Simulation summary

formula, case, method, remark, "Eel(TS1, Si-O formation) − Eel(separated reactants) [kJ/mol]"
Si-Si bond cleavage in SiH2F-SiH3 (a cluster model of silicon) by NH2O⁻ in aqueous solution, "3 added explicit waters, c(etchant) = 1 mol/L, along the associative path", ωB97M-V/SMD//B3LYP-D4, "this method missed its lab check; no saddle was found, so a constrained structure stands in for it", -26.9
the aqueous cleavage of the Si-Br bond of Si(SiH3)3-Br (a cluster model of silicon after a halogen's etch) by water, "4 further explicit waters, in pure water, associative path", ωB97M-V/SMD//B3LYP-D4, "this method missed its lab check; no saddle was found, so a constrained structure stands in for it", -20.1